Simulation summary

According to EAM (force field), the Ta-Mo-Co compound Ta2MoCo [P4/mmm] has a lowest optical phonon at the zone centre (negative if imaginary) of 99.53 cm⁻¹. Experiment gives InCuSe2 (I-42d) a thermal conductivity of 0.086 W/(cm K) (273 K). According to r2SCAN, α-InCuSe2 has a lowest optical phonon at the zone centre (negative if imaginary) of 57.93 cm⁻¹, a mean lattice thermal conductivity at 300 K of 7.422 W/(m K), a lattice thermal conductivity across the c axis at 300 K of 7.470 W/(m K) and a mean lattice thermal conductivity at 300 K with a single isotope of each element of 7.463 W/(m K). According to HSE06, Zr2Se (zirconium selenide) [P-3m1] (on the lattice of Zr2S) has a lowest optical phonon at the zone centre (negative if imaginary) of 154.7 cm⁻¹. At the EAM (force field) level, the Pt-Ag-Cu compound PtAgCu [P3m1] shows a lowest optical phonon at the zone centre (negative if imaginary) of 64.33 cm⁻¹. At the PET-MAD-S 1.6 (machine-learned potential) level, CsCaLaCl6 [P312] shows a lowest optical phonon at the zone centre (negative if imaginary) of 33.07 cm⁻¹. At the MACE-MPA-0 (machine-learned potential) level, Ni3Cu2Ge (nickel copper germanide) [Cmmm] shows a lowest optical phonon at the zone centre (negative if imaginary) of 121.6 cm⁻¹. At the HSE06 level, C15 LaRu2 [Fd-3m] shows a lowest optical phonon at the zone centre (negative if imaginary) of -62.96 cm⁻¹. According to N12, Hg3Cd2STe4 [Cm] has a lowest optical phonon at the zone centre (negative if imaginary) of 16.94 cm⁻¹. At the rVV10 level, Pt4Te4SSe3 [Cm] shows a lowest optical phonon at the zone centre (negative if imaginary) of 80.29 cm⁻¹. According to PET-MAD-S 1.6 (machine-learned potential), InSrS2Cl [C2/m] has a lowest optical phonon at the zone centre (negative if imaginary) of 18.06 cm⁻¹. At the r2SCAN level, Zn2Ag2TeO6 [C2/m] shows a lowest optical phonon at the zone centre (negative if imaginary) of 57.30 cm⁻¹. According to r2SCAN, GaAl2P3 (gallium aluminum phosphide) [C2221] has a lowest optical phonon at the zone centre (negative if imaginary) of 106.8 cm⁻¹, a mean lattice thermal conductivity at 300 K of 38.56 W/(m K) and a mean lattice thermal conductivity at 300 K with a single isotope of each element of 39.47 W/(m K). At the r2SCAN level, ZnBaBO3F [P-6] (+3% biaxial strain in the (11-20) plane) shows a lowest optical phonon at the zone centre (negative if imaginary) of 102.1 cm⁻¹, a mean electronic relative permittivity of 2.866 and a long-wavelength refractive index (mean over directions) of 1.693. When Ca2Nb2O7 (phase not stated) is measured, the refractive index is 2.17 (single crystal, greatest principal value). According to PBEsol, Ca2Nb2O7 (calcium niobium oxide) [C2/m] has a lowest optical phonon at the zone centre (negative if imaginary) of 78.65 cm⁻¹, a mean electronic relative permittivity of 3.617, a mean lattice thermal conductivity at 300 K of 4.592 W/(m K), a mean lattice thermal conductivity at 300 K with a single isotope of each element of 4.600 W/(m K) and a long-wavelength refractive index (mean over directions) of 1.902. According to PBEsol, BaPtZnGa2 [I-4m2] has a lowest optical phonon at the zone centre (negative if imaginary) of -29.18 cm⁻¹. At the PBEsol level, tetragonal WO3 [P4/nmm] (+3% shear strain between [001] and [110]) shows a lowest optical phonon at the zone centre (negative if imaginary) of -170.7 cm⁻¹.